Simulation summary

At the rev-vdW-DF2//r²SCAN+rVV10 level, the reaction Y(hfac)2* + F* → YF(hfac)2(g) at the added Y atom (originally bonded to 6 F) on YF3(010) plus one YF3 unit (1.66 nm² cell) (remark: not checked against measurements) shows an energy required for desorption of the etch product of 2.17 eV.
According to r²SCAN+rVV10, the reaction Zr(CO)2* + 4 F* → Zr vacancy + ZrF4(CO)2(g) at a top Zr atom (originally bonded to 6 F) on a-ZrF4 (1.39 nm² cell) (remark: not checked against measurements; one site of one small amorphous model) has an energy required for desorption of the etch product of 3.13 eV.
At the rev-vdW-DF2//r²SCAN+rVV10 level, the reaction YI* + 2 F* → Y vacancy + YF2I(g) at a top Y atom (originally bonded to 3 O and 3 F) on Y2O3(111) (bixbyite, Ia-3, fluorinated surface, 3.1 F/nm²) (1.94 nm² cell) (remark: not checked against measurements; a state may be metastable) shows an energy required for desorption of the etch product of 7.82 eV.
At the HSE06-D3(BJ)//r²SCAN+rVV10 level, the reaction Ga(tfac)2* + F* → Ga vacancy + GaF(tfac)2(g) (tfac = trifluoroacetylacetonate) at a top Ga atom (originally bonded to 5 F) on GaF3(01-12) (5-fold-coordinated site) (2.01 nm² cell) (remark: not checked against measurements; a state may be metastable) shows an energy required for desorption of the etch product of 3.56 eV.
At the ωB97M-V//r²SCAN+rVV10 level, the reaction GaCl3(N2H4)2* + 3 H* (on O) → Ga vacancy holding 3 H + GaCl3(N2H4)2(g) at a top Ga atom (originally bonded to 3 O) on clean β-Ga2O3(010) (1.37 nm² cell) (remark: not checked against measurements; a state may be metastable; the surface is metastable, as it has a lower form) shows an energy required for desorption of the etch product of 4.19 eV.
At the rev-vdW-DF2//r²SCAN+rVV10 level, the reaction Zr(CH3)* + 3 F* → Zr vacancy + ZrF3(CH3)(g) at a top Zr atom (originally bonded to 6 F; already out on the surface, 6.4 Å from its lattice site) on fluorine-terminated m-ZrO2(-111) with a F surface density of 18.0 nm⁻² (in a rebuilt form of the surface, 1.33 nm² cell) (remark: not checked against measurements; includes a rearrangement of the surface; the surface has many rebuilt forms, and lower ones may exist; the surface is metastable, as it has a lower form) shows an energy required for desorption of the etch product of 1.59 eV.
According to r²SCAN+rVV10, the reaction Cu(tfac)* → Cu vacancy + Cu(tfac)(g) (tfac = trifluoroacetylacetonate) at a top Cu atom (originally bonded to 3 Cl) on CuCl surface with (110) orientation (1.60 nm² cell) (remark: not checked against measurements; the whole slab distorted, so it may not be the real surface) has an energy required for desorption of the etch product of 2.51 eV.
At the rev-vdW-DF2//r²SCAN+rVV10 level, the reaction In(OH)2* + F* → In vacancy + InF(OH)2(g) at a top In atom (originally bonded to 3 O and 3 F) on fluorinated bixbyite In2O3(111), with 3.4 F per nm² (1.78 nm² cell) (remark: not checked against measurements) shows an energy required for desorption of the etch product of 5.71 eV.
At the r²SCAN+rVV10 level, the reaction Al(NH2)2* + F* → Al vacancy + AlF(NH2)2(g) at a top Al atom (originally bonded to 3 F and 3 O) on fluorinated alpha-Al2O3(0001), 10.2 F/nm² (in a rebuilt form of the surface, 1.37 nm² cell) (remark: not checked against measurements; the surface has many rebuilt forms, and lower ones may exist) shows an energy required for desorption of the etch product of 6.44 eV.
At the rev-vdW-DF2//r²SCAN+rVV10 level, the reaction MgCl2(N2H4)* + 2 H* (on O) → Mg vacancy holding 2 H + MgCl2(N2H4)(g) at a top Mg atom (originally bonded to 5 O) on unpassivated MgO(100) surface (1.41 nm² cell) (remark: not checked against measurements; a state may be metastable) shows an energy required for desorption of the etch product of 2.78 eV.
According to HSE06-D3(BJ)//r²SCAN+rVV10, the reaction Zn(NMe3)* + 2 F* → Zn vacancy + ZnF2(NMe3)(g) at a top Zn atom (originally bonded to 5 F) on ZnF2 surface with (110) orientation (1.65 nm² cell) (remark: not checked against measurements) has an energy required for desorption of the etch product of 4.08 eV.
At the RPBE//r²SCAN+rVV10 level, the reaction Al(Me2amd)2* + F* → Al vacancy + AlF(Me2amd)2(g) (Me2amd = N,N'-dimethylacetamidinate) at a top Al atom (originally bonded to 6 F) on sixfold-coordinated site on the α-AlF3 (01-12) surface (1.92 nm² cell) (remark: not checked against measurements; a state may be metastable) shows an energy required for desorption of the etch product of 0.61 eV.
At the rev-vdW-DF2//r²SCAN+rVV10 level, the reaction Co(HCOO)* + Cl* → CoCl(HCOO)(g) at the added Co atom (originally bonded to 4 Cl) on CoCl2(10-14) plus one CoCl2 unit (1.49 nm² cell) (remark: not checked against measurements; its electronic state is in doubt) shows an energy required for desorption of the etch product of 1.71 eV.
According to HSE06-D3(BJ)//r²SCAN+rVV10, the reaction Ca(HCOO)2* → Ca vacancy + Ca(HCOO)2(g) at a top Ca atom (originally bonded to 7 F) on CaF2 surface with (111) orientation (1.52 nm² cell) (remark: not checked against measurements) has an energy required for desorption of the etch product of 5.44 eV.
At the rev-vdW-DF2//r²SCAN+rVV10 level, the reaction FeI* + Cl* → Fe vacancy + FeClI(g) at a top Fe atom (originally bonded to 5 Cl) on FeCl2 surface with (10-14) orientation (1.50 nm² cell) (remark: not checked against measurements; includes a rearrangement of the surface; its electronic state is in doubt; the vacancy's form may be peculiar to r2SCAN+rVV10) shows an energy required for desorption of the etch product of 1.57 eV.
At the r²SCAN+rVV10 level, the reaction La(tfac)2* + F* → La vacancy + LaF(tfac)2(g) (tfac = trifluoroacetylacetonate) at a top La atom (originally bonded to 9 F) on LaF3(0001) (1.33 nm² cell) (remark: not checked against measurements; a state may be metastable) shows an energy required for desorption of the etch product of 5.78 eV.